DFT results

an O vacancy in amorphous Ga2O3, 180-atom sample no. 3; DD-PBE0 + transition-state theory with r2SCAN prefactors (remark: a learned potential made the glass; not checked against measurements); Arrhenius Ea of defect diffusivity D, charge +2, 100–400 °C: 1.62 eV; log10 of the diffusion pre-exponential factor D0 in cm²/s, charge state +2, 100 to 400 °C: -1.9
amorphous HfO2 between Ti3AlC(001) electrodes, Hf atom (bonded to 5 O at 1.99 to 2.19 Å and 1 Al at 3.22 Å; 2.4 Å into the amorphous HfO2 from the electrode's outer plane) in a stack; DFT-r2SCAN (remark: one small model of the interface; the stack's own moments are left out); ground-state Bader charge of Hf: 2.53 e; number of extra electrons on the core-ionised atom in bands within approximately 1 eV of the Fermi level: 0.43
zinc and hafnium co-doped GaN, rocksalt phase, at 8.33% and 8.33% of the cation sites, respectively, σ = 0, single SQS configuration, Ga₄₀Zn₄Hf₄N₄₈; DFT-r2SCAN (remark: not checked against measurements); a-axis length: 4.268 Å
*HCO → *CH + *O over W(110); RPBE//rev-vdW-DF2 (remark: not checked against measurements); surface reaction energy ΔE, each adsorbate in its own cell: -1.97 eV
amorphous In-Zn mixed oxide with a molar In-to-Zn ratio of 1:3, Zn atom (neighbours O at 1.86, 1.92 and 2.01 Å; nearest metal Zn at 2.91 Å; 2.82 Å from the defect) at interstitial H (charge +1; as a hydroxyl; nearest metals Zn at 2.3 Å, In at 2.7 Å, Zn at 2.7 Å, Zn at 2.8 Å and In at 2.8 Å); DFT-r2SCAN (remark: not checked against measurements; a learned potential made the glass; without the cell's charged background, about 0.2 eV higher per unit of positive charge; with the core hole its sign may differ); ΔEB(Zn 1s, initial state) with respect to the pristine-film Zn average: 0.13 eV; ΔEB(Zn 1s, initial state) with respect to the same site in the defect-free cell: 0.48 eV
amorphous In-Ga-Zn oxide (In:Ga:Zn = 1:3:6), O atom (neighbours Ga at 1.79 Å (which has 4 O), Zn at 1.93 Å (4 O), Zn at 1.99 Å (4 O); 3.57 Å from the defect) at an O vacancy holding one H (charge +1; as H on metal; the missing O was bonded to 1 In, 2 Ga and 1 Zn; nearest metals Ga at 1.8 Å, Zn at 1.9 Å, In at 2.6 Å, Ga at 2.9 Å and Ga at 3.3 Å); r2SCAN ΔSCF (remark: not checked against measurements; a learned potential made the glass; includes a lasting rearrangement of the glass; without the cell's charged background, about 0.2 eV higher per unit of positive charge); O 1s core-level binding energy shift relative to the O average in the defect-free film: -0.54 eV
non-crystalline Si₃N₄ functionalized with NH₂ at 4.3 groups/nm² and NH at 4.3 groups/nm², N atom (bonded to 2 C and Mo, and to Si of the surface) of intact adsorbed Mo(NMe2)4, areal coverage of 0.86 per square nanometer; HSE06 ΔSCF on r2SCAN+rVV10 geometries (remark: not checked against measurements; one small patch, and a learned potential made the glass; the surface is metastable, as it has a lower form; partly dissociated, with a bond stretched by over 18%; a bond of the surface opens); core-level N 1s binding-energy shift (relative to N bonded to 2 C and Mo in gaseous Mo(NMe2)4): 0.50 eV
amorphous indium gallium zinc oxide with an atomic ratio of In:Ga:Zn = 1:3:2, H atom (neighbours Ga at 1.55 Å (which has 3 O), Ga at 2.00 Å (4 O); nearest O at 2.24 and 2.72 Å) at an O vacancy holding one H (charge 0; as H on metal; the missing O was bonded to 3 Ga; nearest metals Ga at 1.9 Å, Ga at 1.9 Å, Ga at 2.5 Å, Ga at 3.3 Å and Ga at 3.3 Å); LAK on r2SCAN geometries (remark: not checked against measurements; a learned potential made the glass; this form is never the stable one in HSE06); ¹H isotropic hyperfine coupling constant: 5 MHz; smallest-magnitude principal value of the ¹H hyperfine tensor: 3.4 MHz; middle eigenvalue of the ¹H hyperfine matrix (ordered by magnitude): 4.3 MHz; principal hyperfine parameter Aii of ¹H (largest in magnitude): 7.4 MHz
one Pb atom on free-standing monolayer h-BN with a four-atom hole (one B and its three neighbours); RPBE on r2SCAN+rVV10 geometries (remark: the same calculation in r2SCAN+rVV10 missed its lab check; the path didn't fully converge); relative energy of the permeation transition state (reference: isolated atom): 3.07 eV; energy change from an adatom on the pristine sheet to the transition state for crossing the sheet: 3.09 eV
C interstitial at the coincidence-site-lattice interface between Al₃Sc(111) and O-terminated α-SiO₂(0001) (quartz), energetically preferred site, 0.87 nm² of interface per solute atom, 3:4 surface cells matched at 30°, mismatch strain of 1.7% and 1.7% taken up by SiO₂; DFT-r2SCAN (remark: an idealized interface, with no sites tried inside the SiO2; the partner has distorted; a lower structure may exist); d_min(C-Al) at the C solute: 1.99 Å; d_min(C-Sc) at the C solute: 2.25 Å; atomic volume of the C solute (Voronoi): 11.4 Å^3
amorphous HfO2 with 6.7 OH per nm², reaction O-H* + HfCl4 → O-HfCl3* + HCl at a full inhibitor layer of pyrrole (bound by pyrrole + OH* → C4H4N* + H2O; 3.3 per nm²), 1.19 nm² cell; HSE06-D3(BJ)//r2SCAN+rVV10 (remark: not checked against measurements; one patch of a glass that a learned potential made); ΔEr for non-interacting reactants going to non-interacting products: -0.46 eV
ClF₃ adsorption on clean P4_2/mnm SnO₂(110), coverage 0.78 × 10¹⁴ cm⁻², molecular state; ωB97M-V//r2SCAN+rVV10 (remark: not checked against measurements; depends on the slab's thickness; at best metastable, as a reacted form is lower in r2SCAN+rVV10); E_ads (negative for stable adsorption): -1.18 eV